Computed values

When the reaction Mo(CO)6 → Mo(CO)5* + CO at a full inhibitor layer of 1,2,4-triazole (bound by triazole + OH* → C2H2N3* + H2O; 3.4 per nm²) on amorphous SiO2 with 4.1 OH per nm² (1.45 nm² cell, gas at 10 Pa) is calculated with transition-state theory on ωB97M-V//r2SCAN+rVV10 (remark: not checked against measurements; one patch of a glass that a learned potential made; the slab has a lower form; with estimated vibrations), the lg(k/s⁻¹) for the reaction starting from the adsorbed state, 250 °C is -3.5.